DFT results

Task: estimate the revPBE result for a (110)-oriented surface of zinc-blende CuBr (6.1 Å thick layer) (remark: doubtful: it includes the strain energy of another functional's geometry).
Answer: γ_surf -0.16 J/m2

Task: estimate the PW91 result for a (11-20)-oriented surface of ω-Ti (9.0 Å thick layer).
Answer: γ_surf 2.12 J/m2
Measurements on Ti (phase not stated) find a mean surface energy of 1.7 J/m² (high temperature, printed temperature unit doubtful).

Q: What does PET-MAD-S 1.6 (machine-learned potential) give for a (100)-oriented surface of Sc5AlN6 (C2/m) (6.6 Å thick layer)?
A: The γ_surf is 1.33 J/m2.

Task: estimate the WC result for a (11-20)-oriented surface of InGaBi2 (R-3m) (6.4 Å thick layer).
Answer: γ_surf 0.51 J/m2

Task: estimate the MACE-MPA-0 (machine-learned potential) result for a (11-20)-oriented surface of CoNiCu (P3m1) (3.7 Å thick layer).
Answer: γ_surf 2.10 J/m2

Task: estimate the DFT (LDA) result for a (010)-oriented surface of Pd2SiGe (Pmc21) (18.5 Å thick layer) (remark: doubtful: it includes the strain energy of another functional's geometry).
Answer: γ_surf 1.95 J/m2

Task: estimate the PET-OMat-S (machine-learned potential) result for a (010)-oriented surface of orthorhombic MgSiN2 (Pna21) (13.0 Å thick layer).
Answer: γ_surf 1.95 J/m2

Task: estimate the DFT-PBEsol result for a (010)-oriented surface of HfTi3N4 (C2/m) (4.6 Å thick layer).
Answer: γ_surf 3.12 J/m2

Task: estimate the DFT-PBE result for a (010)-oriented surface of CuAl3 (C2/m) (5.6 Å thick layer) (remark: doubtful: it includes the strain energy of another functional's geometry).
Answer: γ_surf 0.98 J/m2

Q: What does PET-OMat-S (machine-learned potential) give for a (010)-oriented surface of Nb2Se3 (P21/m) (5.2 Å thick layer)?
A: The γ_surf is 0.69 J/m2.

Q: What does r²SCAN+rVV10 give for the (10-10) surface of TaGeC2 (P63mc) (5.6 Å film) (remark: doubtful: it includes the strain energy of another functional's geometry)?
A: The γ_surf is 1.90 J/m2.

Task: estimate the DFT-PBE result for the (11-20) surface of theta-TaN (P-6m2) (7.3 Å film) (remark: doubtful: it includes the strain energy of another functional's geometry).
Answer: γ_surf 3.40 J/m2

Q: What does rev-vdW-DF2 give for a (11-20)-oriented surface of HfZrSe4 (R-3m) (7.4 Å thick layer) (remark: doubtful: it includes the strain energy of another functional's geometry)?
A: The γ_surf is 0.48 J/m2.

Task: estimate the PET-MAD-S 1.6 (machine-learned potential) result for a (100)-oriented surface of GaAlS3 (C2/m) (7.6 Å thick layer).
Answer: γ_surf 0.20 J/m2

Task: estimate the DFT-PBE result for the (10-10) surface of WN (P63mc) (10.0 Å film) (remark: doubtful: it includes the strain energy of another functional's geometry).
Answer: γ_surf 0.98 J/m2

Q: What does DFT-PBE give for a (10-10)-oriented surface of CuPt-type PtAg (4.1 Å thick layer)?
A: The γ_surf is 1.36 J/m2.

Q: What does PET-OMat-S (machine-learned potential) give for a (111)-oriented surface of CaF2-type CoSi2 (12.4 Å thick layer)?
A: The γ_surf is 1.28 J/m2.

Task: estimate the PET-OMat-S (machine-learned potential) result for the (001) surface of Mo (Im-3m) (11.0 Å film).
Answer: γ_surf 3.18 J/m2
Measurements on Mo (bcc, Im-3m) find a mean surface energy of 2.2 J/m².

Q: What does DFT (LDA) give for a (010)-oriented surface of Ge2SiN4 (P21/m) (6.0 Å thick layer)?
A: The γ_surf is 2.51 J/m2.

Task: estimate the PET-OMat-S (machine-learned potential) result for a (0001)-oriented surface of Bi-I (7.8 Å thick layer).
Answer: γ_surf 0.21 J/m2
As measured, Bi (phase not stated) has a mean surface energy of 0.5 J/m² (513 K).

Q: What does DFT-r2SCAN give for a (110)-oriented surface of chalcopyrite BeSnAs2 (7.9 Å thick layer)?
A: The γ_surf is 0.83 J/m2.

Task: estimate the PET-MAD-S 1.6+D3(BJ) (machine-learned potential) result for the (100) surface of OsRuAl4 (C2/m) (16.7 Å film).
Answer: γ_surf 2.14 J/m2

Q: What does DFT-r2SCAN give for a (110)-oriented surface of cubic BN (9.0 Å thick layer) (remark: doubtful: it includes the strain energy of another functional's geometry)?
A: The γ_surf is 2.95 J/m2.

Q: What does DFT-PBEsol give for a (110)-oriented surface of Hf2VRh (P4/mmm) (4.5 Å thick layer)?
A: The γ_surf is 1.95 J/m2.